Calculations on gaseous SnEt3Cl (name: chlorotriethyltin) with binary-encounter-Bethe (BEB) theory on G0W0 levels//ωB97X-D3(BJ) (remark: this method missed its lab check) yield a peak total electron-impact ionization cross section of 26.2 Å².
Calculations on gaseous ZnEt(SMe) (name: ethyl(methanethiolato)zinc) with binary-encounter-Bethe (BEB) theory on G0W0 levels//ωB97X-D3(BJ) (remark: this method missed its lab check) yield a peak total electron-impact ionization cross section of 16.6 Å².
With binary-encounter-Bethe (BEB) theory on G0W0 levels//ωB97X-D3(BJ), we obtain for gaseous Cu(C2H4) (name: (ethylene)copper) (remark: not checked against measurements) a peak total electron-impact ionization cross section of 10.6 Å² and an electron energy at the peak of the ionization cross section of 76 eV.
Calculations on gaseous Mo(CO)4(py) (name: tetracarbonyl(pyridine)molybdenum) with binary-encounter-Bethe (BEB) theory on Hartree-Fock orbitals with an ωB97M-V threshold (remark: not checked against measurements) yield a peak total electron-impact ionization cross section of 27.6 Å² and an electron energy at the peak of the ionization cross section of 84 eV.
With binary-encounter-Bethe (BEB) theory on G0W0 levels//ωB97X-D3(BJ), we obtain for gaseous SbO(OH)2 (name: dihydroxooxoantimony) (remark: this method missed its lab check) a peak total electron-impact ionization cross section of 9.43 Å².
With binary-encounter-Bethe (BEB) theory on G0W0 levels//ωB97X-D3(BJ), we obtain for gaseous Pd(CO) (name: carbonylpalladium) (remark: not checked against measurements) a peak total electron-impact ionization cross section of 10.4 Å² and an electron energy at the peak of the ionization cross section of 82 eV.
With binary-encounter-Bethe (BEB) theory on G0W0 levels//ωB97X-D3(BJ), we obtain for gaseous ReO3 (name: rhenium trioxide) (remark: not checked against measurements) a peak total electron-impact ionization cross section of 8.90 Å² and an electron energy at the peak of the ionization cross section of 93 eV.
With binary-encounter-Bethe (BEB) theory on G0W0 levels//ωB97X-D3(BJ), we obtain for gaseous RhH(chd) (name: (1,3-cyclohexadiene)hydridorhodium) (remark: not checked against measurements) a peak total electron-impact ionization cross section of 24.0 Å² and an electron energy at the peak of the ionization cross section of 71 eV.
Calculations on gaseous AsO2Cl (name: chlorodioxoarsenic) with binary-encounter-Bethe (BEB) theory on Hartree-Fock orbitals with an ωB97M-V threshold (remark: this method missed its lab check) yield a peak total electron-impact ionization cross section of 7.95 Å².
With binary-encounter-Bethe (BEB) theory on Hartree-Fock orbitals with an ωB97M-V threshold, we obtain for gaseous InFI (name: fluoroiodoindium) (remark: this method missed its lab check) a peak total electron-impact ionization cross section of 9.57 Å².
Calculations on gaseous MoEtCl (name: chloro(ethyl)molybdenum) with binary-encounter-Bethe (BEB) theory on G0W0 levels//ωB97X-D3(BJ) (remark: not checked against measurements) yield a peak total electron-impact ionization cross section of 16.3 Å² and an electron energy at the peak of the ionization cross section of 66 eV.
With binary-encounter-Bethe (BEB) theory on Hartree-Fock orbitals with an ωB97M-V threshold, we obtain for gaseous P(NH2)(NHtBu)2 (name: aminobis(tert-butylamino)phosphine) (remark: this method missed its lab check) a peak total electron-impact ionization cross section of 31.2 Å².
With binary-encounter-Bethe (BEB) theory on G0W0 levels//ωB97X-D3(BJ), we obtain for gaseous SiMe2F (name: fluorodimethylsilicon) (remark: this method missed its lab check) a peak total electron-impact ionization cross section of 10.4 Å².
With binary-encounter-Bethe (BEB) theory on G0W0 levels//ωB97X-D3(BJ), we obtain for gaseous ScMe3 (name: trimethylscandium) (remark: not checked against measurements) a peak total electron-impact ionization cross section of 14.9 Å² and an electron energy at the peak of the ionization cross section of 68 eV.
With binary-encounter-Bethe (BEB) theory on G0W0 levels//ωB97X-D3(BJ), we obtain for gaseous TiEt4 (name: tetraethyltitanium) (remark: not checked against measurements) a peak total electron-impact ionization cross section of 30.1 Å² and an electron energy at the peak of the ionization cross section of 70 eV.
With binary-encounter-Bethe (BEB) theory on G0W0 levels//ωB97X-D3(BJ), we obtain for gaseous c-C4H6F2 (name: 1,1-difluorocyclobutane) (remark: this method missed its lab check) a peak total electron-impact ionization cross section of 11.7 Å².
Calculations on gaseous XeF2 (name: xenon difluoride) with binary-encounter-Bethe (BEB) theory on G0W0 levels//ωB97X-D3(BJ) (remark: this method missed its lab check) yield a peak total electron-impact ionization cross section of 6.81 Å².
With binary-encounter-Bethe (BEB) theory on Hartree-Fock orbitals with an ωB97M-V threshold, we obtain for gaseous Sb(SH)2 (name: bis(sulfanyl)antimony) (remark: this method missed its lab check) a peak total electron-impact ionization cross section of 12.9 Å².
With binary-encounter-Bethe (BEB) theory on G0W0 levels//ωB97X-D3(BJ), we obtain for gaseous PdH2 (name: palladium dihydride) (remark: not checked against measurements; a species has a lower, rearranged form) a peak total electron-impact ionization cross section of 7.22 Å² and an electron energy at the peak of the ionization cross section of 77 eV.
Calculations on gaseous Me2SO (name: dimethyl sulfoxide) with binary-encounter-Bethe (BEB) theory on G0W0 levels//ωB97X-D3(BJ) (remark: this method missed its lab check) yield a peak total electron-impact ionization cross section of 11.3 Å².
Calculations on gaseous AlMe(NHtBu) (name: (tert-butylamido)(methyl)aluminium) with binary-encounter-Bethe (BEB) theory on G0W0 levels//ωB97X-D3(BJ) (remark: this method missed its lab check) yield a peak total electron-impact ionization cross section of 21.3 Å².
With binary-encounter-Bethe (BEB) theory on G0W0 levels//ωB97X-D3(BJ), we obtain for gaseous NbMe3 (name: trimethylniobium) (remark: not checked against measurements) a peak total electron-impact ionization cross section of 17.0 Å² and an electron energy at the peak of the ionization cross section of 66 eV.
Calculations on gaseous FeF2(CO)3 (name: tricarbonyldifluoroiron) with binary-encounter-Bethe (BEB) theory on G0W0 levels//ωB97X-D3(BJ) (remark: not checked against measurements) yield a peak total electron-impact ionization cross section of 14.8 Å² and an electron energy at the peak of the ionization cross section of 106 eV.
With binary-encounter-Bethe (BEB) theory on G0W0 levels//ωB97X-D3(BJ), we obtain for gaseous WO2Me (name: methyldioxotungsten) (remark: not checked against measurements) a peak total electron-impact ionization cross section of 11.1 Å² and an electron energy at the peak of the ionization cross section of 82 eV.
Calculations on gaseous SnH3Me (name: trihydrido(methyl)tin) with binary-encounter-Bethe (BEB) theory on G0W0 levels//ωB97X-D3(BJ) (remark: this method missed its lab check) yield a peak total electron-impact ionization cross section of 8.69 Å².
With binary-encounter-Bethe (BEB) theory on G0W0 levels//ωB97X-D3(BJ), we obtain for gaseous SiHBr2 (name: dibromosilyl radical) (remark: this method missed its lab check) a peak total electron-impact ionization cross section of 12.3 Å².
Calculations on gaseous TaCl5(AsH3) (name: (arsine)pentachlorotantalum) with binary-encounter-Bethe (BEB) theory on G0W0 levels//ωB97X-D3(BJ) (remark: not checked against measurements) yield a peak total electron-impact ionization cross section of 27.1 Å² and an electron energy at the peak of the ionization cross section of 66 eV.
With binary-encounter-Bethe (BEB) theory on G0W0 levels//ωB97X-D3(BJ), we obtain for gaseous PH(CF3) (name: hydrido(trifluoromethyl)phosphorus) (remark: this method missed its lab check) a peak total electron-impact ionization cross section of 8.49 Å².
Calculations on gaseous SiMe(SiH3) (name: methyl(silyl)silicon) with binary-encounter-Bethe (BEB) theory on Hartree-Fock orbitals with an ωB97M-V threshold (remark: this method missed its lab check) yield a peak total electron-impact ionization cross section of 11.5 Å².
Calculations on gaseous Fe(CO)4(N2) (name: tetracarbonyl(dinitrogen)iron) with binary-encounter-Bethe (BEB) theory on G0W0 levels//ωB97X-D3(BJ) (remark: not checked against measurements) yield a peak total electron-impact ionization cross section of 18.6 Å² and an electron energy at the peak of the ionization cross section of 98 eV.
With binary-encounter-Bethe (BEB) theory on G0W0 levels//ωB97X-D3(BJ), we obtain for gaseous RuCl(CO)4 (name: tetracarbonylchlororuthenium) (remark: not checked against measurements) a peak total electron-impact ionization cross section of 20.8 Å² and an electron energy at the peak of the ionization cross section of 84 eV.
Calculations on gaseous CoCp(vtms) (name: (cyclopentadienyl)(vinyltrimethylsilane)cobalt) with binary-encounter-Bethe (BEB) theory on Hartree-Fock orbitals with an ωB97M-V threshold (remark: not checked against measurements) yield a peak total electron-impact ionization cross section of 29.6 Å² and an electron energy at the peak of the ionization cross section of 78 eV.